We ran TM on the (0 0 1) Ca2PN3 surface (Cmce) (5.6 Å thick film) (remark: doubtful: it includes the strain energy of another functional's geometry) and found that its surface energy is 1.36 J/m2. When the (010) surface of Rb2HOBr (P21/m) (8.8 Å film) is calculated with r²SCAN, the surface energy is 0.24 J/m2.